Calculations on an O atom (bonded to 2 In and 1 Ga; 2.18 Å from the defect) at an O vacancy (charge 0; the missing O was bonded to 1 In, 1 Ga and 1 Zn; nearest metals Ga at 1.4 Å, Zn at 1.8 Å, In at 2.2 Å, Zn at 3.0 Å and In at 3.5 Å) in low-density amorphous InGaZnO4 (5.24 g/cm³) with r²SCAN (remark: such values missed their lab check; a learned potential made the glass) yield a ¹⁷O quadrupole coupling constant (C_Q) of 3.80 MHz and a quadrupole asymmetry parameter η of 0.71.